Calculated properties

Within RPBE at r2SCAN's lattice, the C–O complex (C_Si–Oᵢ) in Si (silicon) (charge 0, Cs symmetry) is found to have a mean distance from O to 2 Si neighbours (for the defect's O, 64-site cell, one k-point) of 1.634 Å and a mean distance from C to 4 Si neighbours (for the defect's C, 64-site cell, one k-point) of 2.004 Å. Within DFT-r2SCAN, the O–vacancy complex (ON–VN) in beta-silicon nitride in P6₃/m (charge 0, C1 but nearly Cs symmetry) is found to have a mean distance from O to 2 Si neighbours (for the defect's O) of 1.655 Å and a net spin moment of 0 μB. The Si–O complex (Si_C–Oᵢ) in 4H-silicon carbide in P6₃mc (4H polytype, charge 0, C1 symmetry) was studied in RPBE at r2SCAN's lattice (remark: the structure changed as it relaxed), where its mean distance from O to 2 Si neighbours (for the defect's O) equals 1.620 Å and its bond length Si-O (the 2nd shortest at the defect) equals 1.636 Å.